Calculated properties

When Ga3AlP3Sb (space group Amm2, #38) is calculated with M08-HX, the calculated energy gap is 3.14 eV.
We ran HISS on Ca2CdZnTe2Se2 (space group Pmm2) and found that its calculated energy gap is 2.26 eV.
We ran hybrid DFT (HSE06) on Mg3ZnO4 (space group Pmm2) (+3% biaxial strain in the (001) plane, other dimensions held) and found that its calculated energy gap is 3.39 eV.
When the lithium copper arsenide Li2CuAs (space group P6_3/mmc, #194) is calculated with DFT (r2SCAN), the calculated energy gap is 0.00 eV.
We ran hybrid DFT (HSE06) on the tin silicide SnSi3 (space group P-4m2, #115) and found that its calculated energy gap is 0.77 eV.
We ran r2SCAN+SOC on the lithium magnesium tin telluride Li2MgSnTe4 (space group P2/m, #10) and found that its calculated energy gap is 0.00 eV.
When the lanthanum zinc indium germanide LaZn2InGe (space group Imm2, #44) is calculated with hybrid DFT (HSE06), the calculated energy gap is 0.00 eV.
We ran r2SCAN+rVV10 on intermetallic LaRhGa (space group C2/m, #12) (in the unit cell of LaCuGa) and found that its calculated energy gap is 0.00 eV.
When Mg3PCl3 (space group Pm, #6) is calculated with hybrid DFT (HSE06), the calculated energy gap is 2.87 eV.
We ran DFT (LDA) on InGa4As4Sb (space group Imm2, #44) and found that its calculated energy gap is 0.00 eV.
When TaPdGeSi (space group Pmn2_1, #31) is calculated with vdW-DF-C09, the calculated energy gap is 0.00 eV.
When Ga4N3Sb (space group P3m1) (on the lattice of Ga4N3As) is calculated with hybrid DFT (HSE06), the calculated energy gap is 0.00 eV.